{"formula": "Ga6Te3SeS2", "case": "neutral Ga vacancy (next to 1 Ga and 3 Te) in a sheet, 36-atom cell", "xc": "GGA-PBEsol", "height between the outermost atoms [Å]": 5.217, "mean outward shift of the defect site's first shell of neighbours [Å]": -0.305, "largest shift of a host atom [Å]": 1.433}
{"formula": "Zn2PI", "case": "neutral zinc vacancy (3-fold site) in a sheet, calculated in a cell of 36 atoms", "xc": "GGA-PBE", "height between the outermost atoms [Å]": 3.874, "mean outward shift of the defect site's first shell of neighbours [Å]": -0.018, "largest shift of a host atom [Å]": 0.079}